r2SCAN+U run on Ba2CoO4 (Pnma), (100) surface, ending in O (out of BaO) over Ba (out of BaO) and Ba finished: calculated gap at face = 1.64 eV
hybrid DFT (HSE06) run on cubic As7Ga8Sb (F-43m), Mg-on-Ga substitution (Mg_Ga), site 16e at 0.62 0.62 0.62 finished: transition level above valence band (0/-1) = 0.03 eV, transition level below conduction band (0/-1) = 0.88 eV
r2SCAN+rVV10 run on MgHgZn2Se4 (I-42m), (110) surface, ending in MgHgSe2 over Zn2Se2 and, on the other side, ending in Zn2Se2 over MgHgSe2 finished: mean surface energy = 0.49 J/m², mean tensile surface stress averaged over directions = 0.4 N/m
hybrid DFT (HSE06) run on trigonal PtTe2 (P-3m1) finished: calculated layer band gap = 1.05 eV
hybrid DFT (HSE06) run on tetragonal As4Ga2MgSi (I-42m), Tm-on-Mg substitution (Tm_Mg) (remark: 4f levels left out) finished: transition level above valence band (+1/0) = 1.54 eV, transition level below conduction band (+1/0) = 0.01 eV
DD-RSH-CAM run on chalcopyrite As2MgSn, Sb-on-Sn substitution (Sb_Sn) finished: transition level above valence band (+1/0) = 1.40 eV, transition level below conduction band (+1/0) = 0.06 eV
hybrid DFT (HSE06) run on cubic Cu2O (Pn-3m), H interstitial paired with the H interstitial (H_i–H_i) finished: net spin moment (charge +1) = 1 μB, net spin moment (charge 0) = 0 μB
hybrid DFT (HSE06) run on m-HfO2, La-on-Hf substitution paired with a Sc-on-Hf substitution (La_Hf–Sc_Hf) finished: metastable transition level above valence band (-1/-2) = 1.28 eV, metastable transition level below conduction band (-1/-2) = 4.41 eV
hybrid DFT (HSE06) run on Ba3CaPdO6 (R-3c), (11-20) surface, ending in 2 Ba over 2 O, from the bulk band edges finished: ionization potential = 4.17 eV
r2SCAN+rVV10 with HSE06 band edges run on orthorhombic Cu2KNbSe4 (Ama2), Fe-on-Nb substitution (Fe_Nb) finished: zero phonon line (electron capture at charge 0) = 1.31 eV, relaxation energy (electron capture at charge 0) = 0.23 eV, mean phonon energy (electron capture at charge 0) = 21 meV, lower bound on the Huang Rhys factor (electron capture at charge 0) = 11.0, classical barrier to nonradiative capture (electron capture at charge 0) = 1.29 eV, emission peak if radiative (electron capture at charge 0) = 1.09 eV
DFT (r2SCAN) run on zinc blende BN, migration of the H interstitial, singly positive (remark: this method missed its lab check) finished: migration barrier (in all three dimensions) = 0.39 eV
r2SCAN+rVV10 with HSE06 band edges run on Rb2Pt3S4 (Fmmm), N on S's site, in the growth that favours it most finished: formation energy with Fermi level at valence band top (charge +1) = 2.82 eV, formation energy with Fermi level at valence band top (charge 0) = 3.11 eV, formation energy with Fermi level at valence band top (charge -1) = 4.20 eV